At the r2SCAN level, CaZn5 in P6/mmm shows an rms atomic displacement of calcium per Cartesian direction at 298 K of 0.102 Å and an rms atomic displacement of zinc per Cartesian direction at 298 K of 0.103 Å. According to r2SCAN, Sr2RuH6 in Fm-3m has an rms atomic displacement of strontium per Cartesian direction at 298 K of 0.090 Å, an rms atomic displacement of ruthenium per Cartesian direction at 298 K of 0.075 Å and an rms atomic displacement of hydrogen per Cartesian direction at 298 K of 0.156 Å. According to r2SCAN+rVV10, Mg2SeBr2 in R-3m has an rms atomic displacement of magnesium per Cartesian direction at 298 K of 0.116 Å, an rms atomic displacement of selenium per Cartesian direction at 298 K of 0.098 Å and an rms atomic displacement of bromine per Cartesian direction at 298 K of 0.113 Å. According to r2SCAN, La3MnAlS7 in P6_3 has an rms atomic displacement of lanthanum per Cartesian direction at 298 K of 0.093 Å, an rms atomic displacement of manganese per Cartesian direction at 298 K of 0.102 Å, an rms atomic displacement of aluminum per Cartesian direction at 298 K of 0.091 Å and an rms atomic displacement of sulfur per Cartesian direction at 298 K of 0.094 Å. At the r2SCAN level, Dy3Au3Sb4 in I-43d shows an rms atomic displacement of dysprosium per Cartesian direction at 298 K of 0.094 Å, an rms atomic displacement of gold per Cartesian direction at 298 K of 0.095 Å and an rms atomic displacement of antimony per Cartesian direction at 298 K of 0.084 Å. At the r2SCAN level, Y3C4 in P4/mnc shows an rms atomic displacement of yttrium per Cartesian direction at 298 K of 0.067 Å and an rms atomic displacement of carbon per Cartesian direction at 298 K of 0.085 Å. At the r2SCAN level, La2AgGaS5 in Cmc2_1 shows an rms atomic displacement of silver per Cartesian direction at 298 K of 0.155 Å, an rms atomic displacement of lanthanum per Cartesian direction at 298 K of 0.096 Å, an rms atomic displacement of gallium per Cartesian direction at 298 K of 0.096 Å and an rms atomic displacement of sulfur per Cartesian direction at 298 K of 0.099 Å. According to r2SCAN+U, SrNi2V2O8 in I4_1cd has an rms atomic displacement of strontium per Cartesian direction at 298 K of 0.104 Å, an rms atomic displacement of nickel per Cartesian direction at 298 K of 0.071 Å, an rms atomic displacement of vanadium per Cartesian direction at 298 K of 0.068 Å and an rms atomic displacement of oxygen per Cartesian direction at 298 K of 0.089 Å. At the r2SCAN level, chalcopyrite CdSiAs2 in I-42d shows an rms atomic displacement of cadmium per Cartesian direction at 298 K of 0.122 Å, an rms atomic displacement of silicon per Cartesian direction at 298 K of 0.090 Å and an rms atomic displacement of arsenic per Cartesian direction at 298 K of 0.095 Å. According to r2SCAN, ZnRu2O6 in P321 has an rms atomic displacement of zinc per Cartesian direction at 298 K of 0.072 Å, an rms atomic displacement of ruthenium per Cartesian direction at 298 K of 0.050 Å and an rms atomic displacement of oxygen per Cartesian direction at 298 K of 0.069 Å. According to r2SCAN+U, TbCoO3 in Pnma has an rms atomic displacement of terbium per Cartesian direction at 298 K of 0.060 Å, an rms atomic displacement of cobalt per Cartesian direction at 298 K of 0.050 Å and an rms atomic displacement of oxygen per Cartesian direction at 298 K of 0.068 Å. At the r2SCAN level, YRhB4 in Pbam shows an rms atomic displacement of yttrium per Cartesian direction at 298 K of 0.055 Å, an rms atomic displacement of rhodium per Cartesian direction at 298 K of 0.053 Å and an rms atomic displacement of boron per Cartesian direction at 298 K of 0.064 Å.